Computed values

Calculations on the Sc$_\text{Si}$–C$_\text{Si}$ center in 4H-CSi [P6$_3$mc] (4H polytype, charge 0, spin 1/2, on the hexagonal site of Si and the quasi-cubic site of Si, about Cs symmetry, nucleus: C with 1 C at 1.41 Å, 2 Si at 1.91 Å and 1 Sc at 2.23 Å, 3.31 Å from the atom with the most spin) with PBEsol on HSE06 geometries yield a carbon-13 contact hyperfine coupling of 4.48 MHz, a dipolar ¹³C hyperfine coupling constant T (A∥ = a$_{iso}$ + 2T) of 5.05 MHz and a net spin within the atom's Voronoi cell of 0.047 electrons. With PBEsol on HSE06 geometries, we obtain for the Sn$_\text{C}$–O$_\text{C}$ center in C [Fd-3m] (charge +1, spin 1/2, about Cs symmetry, nucleus: C with 4 C at 1.53 to 1.54 Å, 3.7 Å from the atom with the most spin, mean of 2 alike) a carbon-13 contact hyperfine coupling of 11.0 MHz, a dipolar ¹³C hyperfine coupling constant T (A∥ = a$_{iso}$ + 2T) of 1.57 MHz and a net spin within the atom's Voronoi cell of 0.011 electrons.